Relaxed structures from a DFT study of C on Si's site near the interface of nitrided SiO2 on the polar faces of 4H-SiC

They can include metastable forms and reference structures, such as a clean host or a free molecule. Learned potentials proposed many of the starting structures, and made any amorphous part.

A periodic cell (C84H3N13O62Si121, charge +1, net moment 1 μB), relaxed in HSE06:
283
Lattice="11.0972 0 0 -0.4268 11.089 0 -0.4669 -0.38 26.8402" pbc="T T T"
O 6.041 5.792 0.238
C 8.02 0.702 0.559
C 2.041 2.044 0.731
C 6.449 6.995 0.721
C 3.352 7.296 0.731
C 0.219 7.948 0.684
C 10.158 2.939 0.806
C 1.232 5.066 0.869
N 8.45 8.88 0.907
N 5.416 9.675 0.904
N 10.582 10.992 0.918
N 5.01 1.383 0.956
N 7.13 3.512 0.967
N 4.13 4.193 0.971
N 9.26 5.834 0.996
N 2.467 10.25 0.959
Si 9.757 1.142 1.333
Si 5.795 4.579 1.328
Si 10.098 9.33 1.328
Si 7.141 10.053 1.285
Si 1.596 0.325 1.392
Si 6.706 1.851 1.381
Si 3.736 2.544 1.412
Si 0.786 3.336 1.441
Si 8.792 4.128 1.433
Si 2.964 5.504 1.44
Si 8.147 7.182 1.39
Si 5.035 8.01 1.35
Si 2.015 8.551 1.352
Si 4.141 10.798 1.412
Si -0.143 6.251 1.48
C 9.7 1.144 3.225
C 5.872 4.861 3.193
C 4.998 7.822 3.236
C 2.005 8.504 3.241
C 10.154 9.255 3.229
C 7.147 10.047 3.201
C 1.596 0.388 3.272
C 6.722 1.853 3.259
C 3.718 2.59 3.288
C 0.761 3.342 3.3
C 8.844 4.095 3.289
C 2.898 5.57 3.295
C -0.104 6.296 3.322
C 8.012 7.087 3.267
C 4.144 10.75 3.286
Si 6.284 0.146 3.907
Si 3.296 0.878 3.931
Si 0.315 1.614 3.901
Si 8.419 2.36 3.897
Si 5.441 3.105 3.883
Si 2.466 3.838 3.928
Si 10.559 4.57 3.926
Si 7.571 5.351 3.88
Si 4.601 6.085 3.878
Si 1.606 6.794 3.917
Si 9.713 7.554 3.919
Si 6.72 8.317 3.873
Si 3.712 9.027 3.902
Si 0.741 9.749 3.897
Si 8.856 10.498 3.864
C 6.283 0.146 5.796
C 3.298 0.884 5.809
C 0.31 1.617 5.785
C 8.422 2.361 5.782
C 5.444 3.114 5.771
C 2.455 3.846 5.801
C 10.556 4.578 5.799
C 7.561 5.337 5.77
C 4.596 6.071 5.77
C 1.599 6.8 5.8
C 9.701 7.548 5.797
C 6.709 8.295 5.773
C 3.714 9.016 5.794
C 0.739 9.745 5.785
C 8.847 10.49 5.761
Si 1.589 0.38 6.412
Si 9.699 1.12 6.398
Si 6.715 1.873 6.414
Si 3.738 2.615 6.412
Si 0.743 3.345 6.412
Si 8.837 4.097 6.396
Si 5.863 4.839 6.411
Si 2.89 5.574 6.411
Si -0.118 6.312 6.413
Si 7.988 7.058 6.412
Si 5.005 7.792 6.415
Si 2.015 8.521 6.436
Si 10.128 9.268 6.419
Si 7.139 10.008 6.415
Si 4.148 10.739 6.431
C 1.587 0.373 8.285
C 9.694 1.113 8.272
C 6.709 1.873 8.3
C 3.741 2.614 8.287
C 0.741 3.346 8.289
C 8.829 4.1 8.268
C 5.854 4.832 8.299
C 2.887 5.573 8.288
C -0.127 6.317 8.285
C 7.986 7.051 8.304
C 4.998 7.784 8.305
C 2.009 8.518 8.326
C 10.124 9.269 8.307
C 7.132 10.002 8.302
C 4.143 10.735 8.319
Si -0.114 -0.097 8.938
Si 7.989 0.639 8.931
Si 5.002 1.375 8.94
Si 2.04 2.088 8.885
Si 10.094 2.848 8.86
Si 7.135 3.603 8.929
Si 4.15 4.337 8.944
Si 1.17 5.106 8.886
Si 9.272 5.812 8.928
Si 6.277 6.555 8.939
Si 8.416 8.779 8.937
Si 5.424 9.501 8.946
Si 3.293 7.287 8.957
Si 0.295 8.029 8.954
Si 2.432 10.242 8.96
C 2.046 2.074 10.743
C 10.083 2.844 10.708
C 1.166 5.116 10.746
C -0.11 -0.09 10.839
C 7.987 0.641 10.825
C 4.992 1.372 10.831
C 7.138 3.605 10.822
C 9.271 5.807 10.829
C 6.275 6.551 10.834
C 8.415 8.785 10.828
C 5.413 9.488 10.843
C 4.147 4.336 10.85
C 3.28 7.277 10.861
C 0.278 8.023 10.86
C 2.421 10.234 10.867
Si 0.731 3.342 11.137
Si 9.707 1.152 11.432
Si 6.699 1.88 11.435
Si 8.864 4.071 11.434
Si 7.99 7.054 11.431
Si 7.119 10.006 11.447
Si 1.588 0.401 11.502
Si 3.703 2.607 11.457
Si 5.864 4.828 11.472
Si 2.843 5.547 11.487
Si -0.123 6.282 11.487
Si 4.985 7.757 11.491
Si 1.983 8.499 11.488
Si 10.117 9.286 11.474
Si 4.138 10.73 11.46
C 0.728 3.334 12.861
C 9.722 1.177 13.33
C 6.68 1.889 13.303
C 7.993 7.064 13.294
C 7.106 10.015 13.332
C 3.682 2.616 13.364
C 8.896 4.055 13.355
C 5.899 4.835 13.385
C 2.818 5.506 13.425
C -0.138 6.256 13.441
C 4.963 7.725 13.413
C 1.96 8.485 13.376
C 10.107 9.316 13.383
C 4.131 10.712 13.35
C 1.585 0.42 13.49
Si 6.25 0.164 13.933
Si 0.353 1.845 13.886
Si 8.401 2.361 13.922
Si 2.204 3.739 13.877
Si -0.379 4.385 13.891
Si 7.654 5.338 13.914
Si 3.676 8.983 13.932
Si 8.799 10.558 13.936
Si 3.328 0.892 13.997
Si 5.415 3.13 13.978
Si 4.546 5.964 14.047
Si 9.668 7.588 13.957
Si 6.694 8.27 13.961
Si 1.555 6.73 14.083
Si 0.71 9.746 14.068
C 0.729 3.304 15.174
H 6.709 8.271 15.442
O 7.925 5.471 15.532
O 3.634 0.97 15.621
O 8.383 2.186 15.563
O 3.47 8.929 15.557
O 8.55 10.736 15.572
N 6.296 0.41 15.678
N 5.367 3.101 15.74
O 4.541 5.673 15.689
N 9.483 7.789 15.675
N 0.722 9.424 15.818
N 1.604 6.788 15.87
Si 7.917 0.748 16.177
Si 5.052 1.464 16.273
H 0.714 3.275 16.262
Si 2.111 8.428 16.285
Si 8.961 6.329 16.424
Si 4.997 4.487 16.716
O 10.327 5.445 16.682
Si -0.637 8.786 16.702
Si 0.567 6.257 17.175
O 6.104 5.151 17.711
O -0.009 7.681 17.731
O 7.907 0.83 17.762
O 3.899 3.921 17.819
O 8.21 6.746 17.769
O 2.553 8.405 17.821
O 4.899 1.511 17.893
O 9.789 9.713 17.852
Si 6.859 6.315 18.523
O 1.044 5.644 18.633
Si 3.987 2.577 18.727
O 5.942 7.637 18.715
O 0.256 0.677 18.898
O 2.517 1.967 18.98
Si 7.601 0.344 19.253
O 6.009 10.301 19.33
Si 10 10.478 19.252
Si 2.428 8.83 19.353
O 2.037 10.397 19.382
Si 1.718 0.73 19.592
Si 5.5 8.805 19.741
O 8.973 -0.271 19.805
O 7.4 5.755 19.939
Si 0.6 6.379 20.041
O 3.91 8.743 19.99
O 7.371 1.69 20.121
O 1.379 7.824 20.098
O 4.624 2.8 20.195
O 10.059 6.221 20.27
O -0.392 9.83 20.608
Si 8.723 5.444 20.804
O 8.919 3.821 20.881
O 1.463 0.85 21.206
O 6.169 8.419 21.16
Si 7.905 2.63 21.331
O 1.147 5.653 21.398
Si 5.138 2.598 21.697
O 6.554 3.36 21.896
Si 0.237 10.674 21.862
O 5.453 1.074 22.149
O 7.757 10.183 22.238
O 8.305 5.909 22.315
O 8.585 1.698 22.471
Si 6.596 9.121 22.525
O 3.994 3.142 22.711
O 10.578 0.063 22.834
O 1.294 9.894 22.831
Si 9.003 0.234 23.029
Si 1.198 5.764 22.991
O 5.362 9.834 23.27
Si 5.329 0.26 23.54
O 1.781 4.357 23.524
O 2.271 6.877 23.478
O 7.088 7.963 23.512
Si 7.578 6.466 23.606
O -0.191 6.116 23.73
O 3.767 0.252 23.854
Si 3.133 3.635 23.95
O 6.19 5.5 23.971
Si 2.123 10.346 24.15
C 4.999 5.769 24.335
O 4.635 6.992 24.455
O 8.625 -0.04 24.595
O 4.179 4.823 24.601
O 6.177 0.89 24.78
Si 3.005 7.458 24.764
O 2.797 9.031 24.831
O 8.525 6.395 24.881
O 2.691 2.569 25.061
Si 10.074 6.015 25.129
O 1.624 0.109 25.158
O 0.011 2.133 25.221
O 8.337 2.333 25.334
Si 7.634 0.854 25.53
O 10.024 4.432 25.464
Si 1.484 1.633 25.704
Si 9.788 2.873 25.833
O 2.684 6.738 26.147
O -0.328 7.138 26.116
H 0.799 4.683 26.621

A periodic cell (C84H3N13O62Si121), relaxed in HSE06:
283
Lattice="11.0972 0 0 -0.4268 11.089 0 -0.4669 -0.38 26.8402" pbc="T T T"
C 7.995 0.703 0.55
C 2.049 2.063 0.733
C 6.296 6.508 0.651
C 3.269 7.294 0.701
C 0.187 7.941 0.678
C 10.147 2.932 0.799
N 5.007 1.373 0.941
C 1.21 5.058 0.874
N 8.365 8.785 0.883
N 5.401 9.569 0.871
N 10.545 10.966 0.907
N 7.096 3.601 0.966
N 4.181 4.273 0.994
N 9.239 5.814 0.999
N 2.446 10.241 0.95
Si 9.737 1.131 1.317
Si 5.015 7.853 1.254
Si 1.978 8.547 1.344
Si 10.038 9.285 1.302
Si 7.1 10.008 1.257
Si 1.579 0.323 1.364
Si 6.683 1.899 1.355
Si 3.763 2.583 1.392
Si 0.775 3.329 1.437
Si 8.778 4.126 1.425
Si 5.833 4.774 1.403
Si 2.94 5.513 1.434
Si 8.024 7.067 1.359
Si 4.136 10.755 1.372
Si -0.171 6.245 1.467
C 9.683 1.132 3.218
C 6.709 1.855 3.244
C 7.961 7.05 3.246
C 4.988 7.768 3.179
C 1.98 8.496 3.236
C 10.116 9.237 3.21
C 7.124 10.029 3.183
C 1.575 0.377 3.254
C 3.713 2.588 3.277
C 0.746 3.331 3.301
C 8.829 4.083 3.293
C 5.854 4.831 3.28
C 2.876 5.563 3.299
C -0.13 6.285 3.317
C 4.137 10.73 3.255
Si 6.69 8.294 3.846
Si 8.831 10.485 3.845
Si 6.272 0.139 3.878
Si 3.283 0.865 3.899
Si 0.298 1.602 3.889
Si 8.405 2.35 3.889
Si 5.427 3.092 3.895
Si 2.452 3.828 3.919
Si 10.542 4.557 3.92
Si 7.551 5.326 3.906
Si 4.581 6.062 3.895
Si 1.582 6.785 3.909
Si 9.674 7.534 3.89
Si 3.704 9 3.858
Si 0.713 9.737 3.876
C 6.27 0.137 5.779
C 3.285 0.87 5.79
C 0.295 1.605 5.779
C 8.407 2.349 5.781
C 5.43 3.095 5.784
C 2.443 3.833 5.8
C 10.543 4.567 5.799
C 7.551 5.324 5.79
C 4.576 6.062 5.785
C 1.58 6.789 5.797
C 9.676 7.535 5.78
C 6.688 8.28 5.758
C 3.705 9 5.767
C 0.719 9.734 5.772
C 8.829 10.479 5.75
Si 1.575 0.368 6.397
Si 9.684 1.108 6.389
Si 6.702 1.859 6.411
Si 3.724 2.599 6.407
Si 0.73 3.334 6.405
Si 8.826 4.084 6.399
Si 5.847 4.824 6.414
Si 2.871 5.563 6.41
Si -0.137 6.303 6.402
Si 7.97 7.049 6.408
Si 4.989 7.782 6.409
Si 2.001 8.511 6.417
Si 10.109 9.255 6.404
Si 7.122 9.996 6.398
Si 4.136 10.726 6.408
C 1.578 0.364 8.277
C 9.683 1.103 8.268
C 6.699 1.862 8.301
C 3.728 2.603 8.286
C 0.73 3.337 8.287
C 8.819 4.09 8.272
C 5.842 4.822 8.304
C 2.873 5.563 8.289
C -0.141 6.31 8.28
C 7.974 7.045 8.303
C 4.986 7.778 8.303
C 2 8.511 8.316
C 10.112 9.259 8.299
C 7.119 9.994 8.294
C 4.133 10.726 8.306
Si -0.123 -0.106 8.929
Si 7.979 0.629 8.927
Si 4.991 1.365 8.935
Si 2.029 2.078 8.882
Si 10.085 2.838 8.858
Si 7.124 3.593 8.929
Si 4.138 4.328 8.944
Si 1.157 5.098 8.883
Si 9.261 5.806 8.925
Si 6.266 6.547 8.938
Si 0.285 8.022 8.945
Si 8.405 8.773 8.932
Si 5.413 9.495 8.941
Si 3.282 7.28 8.951
Si 2.423 10.235 8.951
C 2.039 2.068 10.743
C 10.077 2.837 10.707
C 1.158 5.111 10.745
C -0.115 -0.095 10.835
C 7.98 0.635 10.824
C 4.985 1.366 10.831
C 7.13 3.599 10.825
C 9.265 5.803 10.828
C 6.268 6.547 10.835
C 8.407 8.782 10.827
C 5.405 9.485 10.842
C 4.139 4.33 10.854
C 3.272 7.271 10.859
C 0.272 8.019 10.855
C 2.416 10.229 10.864
Si 0.725 3.337 11.137
Si 9.701 1.146 11.429
Si 6.692 1.875 11.437
Si 8.858 4.066 11.432
Si 7.984 7.051 11.43
Si 7.111 10.003 11.449
Si 1.584 0.396 11.501
Si 3.697 2.601 11.46
Si 5.858 4.824 11.475
Si 2.836 5.543 11.489
Si -0.128 6.279 11.486
Si 4.978 7.753 11.49
Si 1.977 8.495 11.487
Si 10.111 9.283 11.471
Si 4.132 10.727 11.463
C 0.726 3.331 12.861
C 9.719 1.174 13.328
C 6.675 1.888 13.308
C 7.993 7.065 13.295
C 7.1 10.015 13.336
C 3.68 2.615 13.37
C 8.895 4.052 13.351
C 5.899 4.835 13.391
C 2.815 5.505 13.431
C -0.138 6.255 13.444
C 4.96 7.724 13.412
C 1.958 8.483 13.375
C 10.106 9.317 13.381
C 4.127 10.713 13.356
C 1.586 0.42 13.493
Si 6.245 0.167 13.948
Si 0.35 1.843 13.885
Si 8.399 2.36 13.921
Si 2.201 3.737 13.88
Si -0.382 4.383 13.89
Si 7.66 5.338 13.919
Si 3.674 8.982 13.932
Si 8.795 10.557 13.937
Si 3.329 0.894 14.013
Si 5.413 3.132 13.99
Si 9.67 7.59 13.958
Si 6.691 8.268 13.962
Si 4.545 5.964 14.055
Si 1.554 6.73 14.096
Si 0.712 9.745 14.069
C 0.723 3.301 15.174
H 6.707 8.262 15.442
O 7.959 5.469 15.53
O 3.64 0.981 15.638
O 8.385 2.189 15.56
O 3.475 8.93 15.556
O 8.544 10.739 15.572
N 6.292 0.424 15.693
O 4.547 5.682 15.697
N 9.502 7.793 15.673
N 5.365 3.116 15.753
N 0.733 9.429 15.815
N 1.613 6.793 15.883
Si 7.917 0.755 16.187
Si 5.053 1.484 16.306
H 0.705 3.273 16.262
Si 2.12 8.435 16.296
Si 8.988 6.334 16.429
Si 5.014 4.506 16.738
O 10.352 5.453 16.704
Si -0.623 8.794 16.706
Si 0.587 6.269 17.211
O 6.139 5.176 17.705
O 0.006 7.698 17.737
O 7.921 0.846 17.767
O 8.234 6.775 17.758
O 2.564 8.429 17.828
O 9.816 9.738 17.846
O 4.922 1.557 17.93
O 3.932 3.953 17.859
Si 6.898 6.332 18.535
O 1.074 5.668 18.666
O 5.982 7.655 18.719
Si 4.026 2.624 18.798
O 0.313 0.685 18.891
O 2.559 1.993 19.022
Si 7.64 0.37 19.272
O 6.054 10.32 19.341
Si 10.046 10.496 19.254
Si 2.467 8.848 19.369
O 2.089 10.418 19.399
Si 1.762 0.746 19.619
O 9.023 -0.238 19.797
Si 5.548 8.82 19.756
O 7.465 5.764 19.927
O 3.955 8.758 19.98
O 7.426 1.725 20.125
Si 0.659 6.386 20.103
O 1.422 7.843 20.112
O 4.623 2.885 20.277
O 10.121 6.243 20.325
O -0.352 9.842 20.606
Si 8.763 5.478 20.847
O 8.987 3.854 20.886
O 1.483 0.858 21.223
O 6.217 8.431 21.165
Si 7.963 2.672 21.334
O 1.25 5.677 21.446
Si 5.184 2.718 21.787
O 6.634 3.426 21.888
Si 0.264 10.678 21.881
O 5.476 1.167 22.169
O 7.74 10.265 22.197
O 8.3 5.954 22.321
O 8.642 1.745 22.478
Si 6.627 9.157 22.53
O 10.589 0.061 22.833
O 4.171 3.301 22.893
O 1.31 9.904 22.856
Si 9.017 0.264 23.02
Si 1.355 5.83 23.048
O 5.369 9.879 23.226
Si 5.336 0.3 23.523
O 2.401 6.989 23.476
O 7.194 8.057 23.522
O 1.979 4.479 23.649
Si 7.54 6.5 23.627
O -0.071 6.139 23.748
O 3.774 0.283 23.826
O 6.137 5.669 23.919
Si 3.35 3.821 24.174
Si 2.149 10.368 24.174
O 8.633 -0.027 24.582
O 6.182 0.902 24.783
O 8.593 6.454 24.831
Si 3.09 7.504 24.832
O 4.686 7.138 24.866
O 2.815 9.087 24.9
O 4.306 4.873 25.015
C 5.273 5.883 24.97
O 2.767 2.64 25.141
Si 10.113 6.042 25.09
O 1.655 0.173 25.156
O 0.048 2.186 25.223
O 8.353 2.339 25.331
Si 7.64 0.863 25.517
O 10.024 4.458 25.458
Si 1.536 1.703 25.694
Si 9.803 2.898 25.82
O 6.109 5.853 26.094
O 2.471 6.778 26.143
O -0.338 7.149 26.124
H 0.785 4.682 26.625

A periodic cell (C84H3N13O62Si121, charge -1, net moment 1 μB), relaxed in HSE06:
283
Lattice="11.0972 0 0 -0.4268 11.089 0 -0.4669 -0.38 26.8402" pbc="T T T"
C 8.025 0.668 0.606
C 2.067 2.034 0.704
C 3.386 7.32 0.727
C 10.157 2.933 0.798
C 6.409 6.641 0.755
C 1.232 5.056 0.864
N 5.46 9.586 0.941
N 5.059 1.391 0.966
N 7.185 3.583 1.018
N 4.199 4.266 0.982
N 9.289 5.848 1.004
C 0.298 8.094 0.977
N 8.443 8.819 0.961
N 2.517 10.276 0.991
N 10.586 11 0.963
Si 5.886 4.793 1.215
Si 9.762 1.143 1.349
Si 7.152 10.016 1.329
Si 1.628 0.335 1.403
Si 6.735 1.905 1.386
Si 3.789 2.591 1.366
Si 0.801 3.329 1.409
Si 8.832 4.145 1.447
Si 2.981 5.522 1.39
Si -0.105 6.301 1.413
Si 8.117 7.114 1.446
Si 5.068 7.894 1.384
Si 2.076 8.585 1.382
Si 10.098 9.345 1.395
Si 4.194 10.782 1.406
C 5.896 4.872 3.207
C 7.168 10.052 3.247
C 1.618 0.399 3.289
C 9.715 1.159 3.252
C 6.749 1.877 3.273
C 3.742 2.61 3.268
C 0.779 3.349 3.29
C 8.877 4.115 3.313
C 2.916 5.59 3.283
C -0.079 6.321 3.306
C 8.026 7.084 3.309
C 5.049 7.81 3.271
C 2.059 8.53 3.287
C 10.151 9.287 3.297
C 4.184 10.761 3.295
Si 6.311 0.17 3.914
Si 3.326 0.897 3.915
Si 0.334 1.63 3.902
Si 8.442 2.386 3.906
Si 5.463 3.141 3.863
Si 2.486 3.857 3.901
Si 10.59 4.594 3.915
Si 7.577 5.35 3.9
Si 4.627 6.077 3.884
Si 1.632 6.812 3.907
Si 9.735 7.563 3.927
Si 6.746 8.322 3.906
Si 3.759 9.036 3.914
Si 0.766 9.762 3.911
Si 8.866 10.523 3.901
C 6.3 0.168 5.813
C 3.316 0.902 5.81
C 0.324 1.635 5.796
C 8.437 2.382 5.8
C 5.457 3.131 5.775
C 2.469 3.862 5.796
C 10.576 4.599 5.804
C 7.576 5.351 5.797
C 4.607 6.085 5.789
C 1.614 6.817 5.807
C 9.716 7.562 5.814
C 6.728 8.311 5.806
C 3.743 9.035 5.813
C 0.756 9.764 5.806
C 8.857 10.514 5.798
Si 1.605 0.401 6.412
Si 9.711 1.144 6.411
Si 6.726 1.897 6.418
Si 3.753 2.634 6.405
Si 0.759 3.365 6.408
Si 8.855 4.117 6.401
Si 5.874 4.852 6.416
Si 2.902 5.589 6.409
Si -0.1 6.33 6.413
Si 8.004 7.072 6.425
Si 5.021 7.805 6.426
Si 2.034 8.538 6.435
Si 10.141 9.286 6.426
Si 7.15 10.03 6.432
Si 4.165 10.76 6.434
C 1.596 0.397 8.293
C 9.7 1.138 8.29
C 6.716 1.897 8.315
C 3.747 2.634 8.292
C 0.749 3.368 8.296
C 8.839 4.122 8.281
C 5.861 4.85 8.313
C 2.892 5.591 8.295
C -0.12 6.338 8.293
C 7.993 7.072 8.322
C 5.005 7.804 8.321
C 2.018 8.54 8.334
C 10.13 9.291 8.321
C 7.135 10.026 8.324
C 4.152 10.758 8.331
Si -0.107 -0.072 8.943
Si 7.994 0.663 8.943
Si 5.007 1.399 8.946
Si 2.047 2.111 8.889
Si 10.102 2.872 8.87
Si 7.142 3.625 8.939
Si 4.155 4.356 8.946
Si 1.176 5.126 8.888
Si 9.279 5.833 8.933
Si 6.281 6.573 8.948
Si 8.421 8.802 8.945
Si 3.299 7.307 8.959
Si 0.302 8.051 8.954
Si 5.427 9.522 8.958
Si 2.439 10.267 8.961
C 10.081 2.87 10.721
C 1.164 5.14 10.75
C -0.11 -0.061 10.848
C 7.985 0.667 10.843
C 4.992 1.398 10.845
C 2.045 2.101 10.754
C 7.137 3.629 10.84
C 9.268 5.831 10.835
C 6.269 6.572 10.845
C 8.411 8.813 10.837
C 4.144 4.356 10.856
C 3.277 7.301 10.866
C 0.276 8.051 10.861
C 5.409 9.512 10.861
C 2.421 10.264 10.871
Si 0.73 3.368 11.145
Si 9.705 1.179 11.444
Si 8.862 4.097 11.447
Si 7.984 7.079 11.428
Si 1.588 0.429 11.509
Si 6.697 1.906 11.453
Si 3.701 2.63 11.47
Si 5.855 4.849 11.482
Si 2.842 5.569 11.485
Si -0.127 6.309 11.482
Si 4.979 7.778 11.503
Si 1.98 8.531 11.481
Si 10.113 9.315 11.473
Si 7.114 10.032 11.461
Si 4.135 10.758 11.472
C 0.717 3.364 12.869
C 9.714 1.208 13.346
C 6.67 1.916 13.326
C 7.978 7.092 13.286
C 7.093 10.043 13.349
C 3.671 2.64 13.382
C 8.887 4.086 13.375
C 5.877 4.854 13.398
C 2.808 5.532 13.415
C -0.148 6.289 13.427
C 4.949 7.746 13.43
C 1.951 8.525 13.361
C 10.095 9.351 13.378
C 4.121 10.744 13.365
C 1.579 0.451 13.502
Si 0.347 1.877 13.896
Si 8.391 2.39 13.944
Si 2.195 3.77 13.882
Si -0.386 4.422 13.904
Si 7.628 5.368 13.908
Si 9.652 7.624 13.941
Si 3.663 9.013 13.935
Si 8.786 10.589 13.949
Si 6.236 0.194 13.96
Si 3.32 0.918 14.031
Si 5.398 3.149 14.009
Si 1.549 6.774 14.038
Si 6.683 8.294 13.969
Si 4.524 5.979 14.073
Si 0.695 9.777 14.067
C 0.729 3.337 15.182
H 6.696 8.288 15.448
O 7.844 5.531 15.521
O 8.367 2.211 15.585
N 9.427 7.85 15.645
O 3.441 8.974 15.555
O 8.533 10.77 15.586
N 6.272 0.439 15.705
O 3.621 0.987 15.66
O 4.482 5.654 15.71
N 5.328 3.111 15.771
N 1.593 6.836 15.799
N 0.689 9.457 15.814
Si 7.893 0.773 16.204
Si 5.03 1.487 16.344
H 0.72 3.308 16.27
Si 2.083 8.462 16.279
Si 8.906 6.385 16.383
O 10.275 5.479 16.507
Si 10.419 8.816 16.692
Si 4.966 4.484 16.762
Si 0.52 6.267 17.027
O 6.137 5.143 17.66
O -0.049 7.663 17.657
O 7.86 0.844 17.785
O 8.212 6.774 17.758
O 2.525 8.416 17.805
O 3.941 3.933 17.941
O 9.741 9.698 17.865
O 4.926 1.563 17.974
O 1.016 5.576 18.401
Si 6.877 6.281 18.517
O 5.927 7.575 18.707
O 0.273 0.64 18.837
Si 3.996 2.591 18.882
O 2.534 1.913 18.954
Si 7.544 0.32 19.271
O 6.001 10.225 19.319
Si 9.979 10.489 19.258
Si 2.399 8.77 19.365
O 2.022 10.343 19.427
Si 1.714 0.697 19.587
O 8.957 -0.217 19.798
Si 5.491 8.729 19.757
O 7.435 5.629 19.867
Si 0.604 6.237 19.853
O 1.324 7.716 20
O 3.893 8.662 19.977
O 7.222 1.621 20.164
O 10.079 6.05 20.19
O 4.455 2.797 20.429
O -0.423 9.851 20.605
Si 8.719 5.353 20.814
O 1.33 5.309 20.934
O 8.8 3.721 20.982
O 6.216 8.323 21.133
O 1.408 0.878 21.171
Si 7.776 2.52 21.408
Si 0.225 10.697 21.868
Si 4.917 2.691 22.013
O 6.457 3.193 22.047
O 8.218 5.995 22.213
O 7.96 9.927 22.227
O 4.842 1.157 22.542
O 8.449 1.508 22.476
Si 1.187 5.28 22.528
Si 6.656 9.03 22.502
O 1.302 9.908 22.745
O 10.58 0.089 22.86
Si 8.993 0.09 23.044
O 1.586 3.788 22.983
O -0.364 5.451 23.009
O 5.477 9.949 23.025
O 4.113 3.577 23.091
O 2.054 6.468 23.2
Si 7.733 6.495 23.646
O 6.977 7.895 23.59
Si 5.132 0.081 23.72
Si 2.796 3.686 24.06
O 6.624 5.403 24.249
Si 1.883 9.884 24.279
O 3.371 10.534 24.312
O 8.541 -0.193 24.59
Si 10.323 5.64 24.566
O 9.003 6.582 24.627
O 1.806 8.384 24.76
O 6.076 0.688 24.91
O 2.564 2.304 24.899
Si 2.049 6.665 24.878
O 2.699 4.972 25.006
O 1.482 -0.123 25.198
O -0.084 1.926 25.246
O 9.867 4.238 25.234
O 0.469 6.298 25.337
O 8.263 2.173 25.35
C 6.093 5.339 25.439
Si 7.571 0.704 25.553
Si 1.419 1.434 25.654
Si 9.722 2.734 25.791
O 5.551 4.345 25.873
O 6.212 6.436 26.163
O 3.09 6.999 26.171
H 0.797 4.674 26.616
